DFT results

r²SCAN predicts that NiCo5Fe4Ru2 (space group I4/mmm, #139) (remark: doubtful: it includes the strain energy of another functional's geometry) has an excess enthalpy over a mechanical mixture of P4/mmm RuFe2Ni3 and P4/mmm RuFe2Co3 of 142.0 meV/atom.